Simulation summary

RPBE on rescaled r2SCAN geometries gives interstitial S in Mo1 Si2 (#139) (P_S2 = 1 bar, solid solution only, compounds not considered) (remark: not checked against measurements) a log10 of the solubility in S atoms per host atom (100 °C) of -83.5, a log10 of the solubility in S atoms per host atom (400 °C) of -48.4 and a log10 of the solubility in S atoms per host atom (800 °C) of -32.1.